Calculated properties

Within harmonic transition-state theory on r2SCAN+rVV10//rev-vdW-DF2, the decomposition of chemisorbed or physisorbed AlH(CH3)Cl to surface-bound AlH(CH3) and Cl on Al/Ru-terminated RuAl(110) (remark: the same calculation in rev-vdW-DF2 missed its lab check on barriers; the slab's lower magnetic state isn't used) is found to have a log10 of the forward rate constant in s⁻¹ (200 °C) of 11.7, a log10 of the forward rate constant in s⁻¹ (300 °C) of 11.9, a log10 of the forward rate constant in s⁻¹ (400 °C) of 12.0, a log10 of the backward rate constant in s⁻¹ (300 °C, per site at unit coverages) of 10.1 and a log10 of the reaction probability per collision from the gas (300 °C) of 0.0. the reaction CO* → C* + O* on Co/Si-terminated CoSi(100) precovered with 3.4 CO per nm² (1.17 nm² cell) was studied in harmonic transition-state theory on optB88-vdW//rev-vdW-DF2 (remark: the same calculation in rev-vdW-DF2 missed its lab check on clean surfaces' barriers), where its log10 of the forward rate constant in s⁻¹ (200 °C) equals -16.6, its log10 of the forward rate constant in s⁻¹ (300 °C) equals -11.7, its log10 of the forward rate constant in s⁻¹ (400 °C) equals -8.2 and its log10 of the reaction probability per collision from the gas (300 °C, if the layer doesn't block it) equals -9.8. the reaction Si2Cl6* → SiCl2SiCl3* + Cl* on Ni/Si-terminated NiSi(111) precovered with 5.2 Cl per nm² (slab cell with a surface area of 1.16 nm²) was studied in harmonic transition-state theory on rev-vdW-DF2 (remark: this method missed its lab check on clean surfaces' barriers; the barrier may be too high, as the path starts above the reactants' lowest state; the layer rearranges into a higher form than its reference, and a lower one may exist; the search may have missed a lower arrangement of the layer; may be too fast, as any rise to the separated fragments isn't counted), where its log10 of the forward rate constant in s⁻¹ (200 °C) equals -4.3, its log10 of the forward rate constant in s⁻¹ (300 °C) equals -1.4, its log10 of the forward rate constant in s⁻¹ (400 °C) equals 0.6 and its log10 of the reaction probability per collision from the gas (300 °C, if the layer doesn't block it) equals -14.6. the Co(CH2CHCH2)(CO)3* + H* → Co(CO)3* + CH3CHCH2* step on the (0001) surface of Co was studied in harmonic transition-state theory on rev-vdW-DF2 (remark: this method missed its lab check on barriers; a ligand is bound by another atom than usual), where its log10 of the forward rate constant in s⁻¹ (200 °C, per site at unit coverages) equals 1.8, its log10 of the forward rate constant in s⁻¹ (300 °C, per site at unit coverages) equals 3.8, its log10 of the forward rate constant in s⁻¹ (400 °C, per site at unit coverages) equals 5.3 and its log10 of the backward rate constant in s⁻¹ (300 °C, per site at unit coverages) equals 1.9. the reaction Al(dmap)I* → Al(dmap)* + I* on Al/Cu-terminated θ-CuAl2(101) (dmap: 1-dimethylamino-2-propoxide) was studied in harmonic transition-state theory on r2SCAN+rVV10//rev-vdW-DF2 (remark: the same calculation in rev-vdW-DF2 missed its lab check on barriers), where its log10 of the forward rate constant in s⁻¹ (200 °C) equals 9.1, its log10 of the forward rate constant in s⁻¹ (300 °C) equals 9.7, its log10 of the forward rate constant in s⁻¹ (400 °C) equals 10.2 and its log10 of the backward rate constant in s⁻¹ (300 °C, per site at unit coverages) equals 8.7. the reaction hfac* → CF3C(O)CC(CF3)O* + H* on Al/Cu-terminated η2-CuAl(001) (axes b < c < a) (hfac: hexafluoroacetylacetonate) was studied in harmonic transition-state theory on RPBE//rev-vdW-DF2 (remark: a much lower path may exist), where its log10 of the forward rate constant in s⁻¹ (200 °C) equals -2.4, its log10 of the forward rate constant in s⁻¹ (300 °C) equals 0.5, its log10 of the forward rate constant in s⁻¹ (400 °C) equals 2.5 and its log10 of the backward rate constant in s⁻¹ (300 °C, per site at unit coverages) equals 3.7. Within harmonic transition-state theory on r2SCAN+rVV10//rev-vdW-DF2, the reaction Ni(iPr-amd)2* → Ni(CH3CH(CH2)NC(CH3)NCH(CH3)CH3)(iPr-amd)* + H* on Al/Ni-terminated NiAl(110) precovered with 1.8 CH3CH(CH2)CH3 per nm² (1.64 nm² cell, iPr-amd: N,N'-diisopropylacetamidinate) (remark: the same calculation in rev-vdW-DF2 missed its lab check on clean surfaces' barriers; may be too fast, as any rise to the separated fragments isn't counted) is found to have a log10 of the forward rate constant in s⁻¹ (200 °C) of 4.1, a log10 of the forward rate constant in s⁻¹ (300 °C) of 5.7 and a log10 of the forward rate constant in s⁻¹ (400 °C) of 6.7. Within harmonic transition-state theory on optB88-vdW//rev-vdW-DF2, the reaction WO2Cl2* → WOCl2* + O* on Si-terminated tetragonal WSi2(112) precovered with 7.2 H per nm² (1.24 nm² cell) (remark: the same calculation in rev-vdW-DF2 missed its lab check on clean surfaces' barriers; the layer rearranges into a higher form than its reference, and a lower one may exist; may be too fast, as any rise to the separated fragments isn't counted) is found to have a log10 of the forward rate constant in s⁻¹ (200 °C) of 3.0, a log10 of the forward rate constant in s⁻¹ (300 °C) of 4.7 and a log10 of the forward rate constant in s⁻¹ (400 °C) of 5.8.